According to HSE, the (101) surface of ordered Mg0.5Zn0.5Hf2 in P4/mmm (t_film = 12.2 Å) has a calculated band gap of 0.00 eV.

At the EAM (force field) level, Al3PtTi2 in Cmmm (remark: doubtful: it relaxed to a cell whose proportions differ from the given one's by over 8%) shows a bulk modulus of 108 GPa.

At the ωB97X level, an Au substitutional on Cu in CdCu2GeTe4 in I-42m (6.25% Au-doped) shows a calculated widest gap near the Fermi level of 4.641 eV and a calculated gap between filled and empty levels of 4.641 eV.

At the r²SCAN+rVV10 level, a Sb substitutional on Se in Sn3SeTe2 in P-3m1 (1 out of 4) (remark: doubtful: it includes the strain energy of another functional's geometry) shows a substitution energy of 0.90 eV.

According to MACE-MPA-0 (machine-learned potential), Au4PdY in R3m has a formation energy of -0.53 eV per atom.

At the r²SCAN level, the (100) surface of VMoTiO6 in P4_2nm (t_film = 9.4 Å) shows an ionization potential of 5.55 eV.

According to optPBE-vdW, a Ge substitutional on Al in L21 AlCo2Nb (1 out of 8) (remark: doubtful: it includes the strain energy of another functional's geometry) has a substitution energy of 0.83 eV.

At the optB88-vdW level, Mg2Zn3Al2 in C2/m shows a calculated band gap of 0.00 eV.